Calculated properties

compound & symmetry & theory & net magnetic moment μ [μB per atom] \\
\hline
orthorhombic SrIrCu & Imma, orthorhombic & r2SCAN & 0.11 \\
monoclinic CsLuNiSe$_{3}$ & P2$_{1}$/m, monoclinic & r2SCAN+rVV10 & 0.00 \\
monoclinic V$_{5}$Se$_{2}$S$_{2}$ & C2/m, monoclinic & r2SCAN & 0.00 \\
cubic RbAg$_{4}$Cu$_{3}$F$_{12}$ & Im$\bar{3}$, cubic & r2SCAN & 0.20 \\
rhombohedral Cr$_{2}$GeVTe$_{6}$ & R3, rhombohedral & r2SCAN+rVV10 & 0.74 \\
monoclinic Ba$_{2}$CoSi$_{2}$O$_{7}$ & - & r2SCAN+U & 0.00 \\
SrRuO4F & C2/m & r2SCAN & 0.00 \\
orthorhombic Mn$_{2}$UPuO$_{8}$ & Cmmm, orthorhombic & r2SCAN+U & 1.00 \\
tetragonal MnNi$_{2}$Au & P4/mmm, tetragonal & r2SCAN & 1.32 \\
orthorhombic PaPu$_{2}$F$_{11}$ & Ibam, orthorhombic & r2SCAN+U & 0.71 \\
monoclinic BiSc$_{6}$S$_{3}$ & P2$_{1}$/m, monoclinic & r2SCAN & 0.00 \\
cubic Cs$_{4}$RbU$_{3}$O$_{12}$ & Im$\bar{3}$m, cubic & r2SCAN & 0.05 \\
CuMg2F6 & P42/mnm & r2SCAN+U & 0.00 \\
MnSc3S6 & R3 & r2SCAN & 0.40 \\
Sc2TiZn6 & P6/mmm & r2SCAN & 0.13 \\
orthorhombic Sc$_{2}$HfRu$_{3}$Si$_{3}$ & Amm2, orthorhombic & r2SCAN & 0.01 \\
La2Al2Si & Cmcm & r2SCAN & 0.11 \\
orthorhombic Sc$_{2}$NbCo$_{2}$ & Immm, orthorhombic & r2SCAN & 0.00 \\
tetragonal Mo$_{2}$FeGaN & P4/mmm, tetragonal & r2SCAN & 0.31 \\
rhombohedral Na$_{2}$InPuBr$_{6}$ & R3, rhombohedral & r2SCAN+U & 0.50 \\
trigonal TaCo$_{3}$Ga$_{2}$ & P$\bar{3}$m1, trigonal & r2SCAN & 0.34 \\
CuC10N2H6I4Cl2 & P-1 & r2SCAN+rVV10 & 0.04 \\
tetragonal LiMgCoF$_{6}$ & P4$_{2}$nm, tetragonal & r2SCAN+U & 0.00 \\
CaLaPuO6 & P-31c & r2SCAN+U & 0.00 \\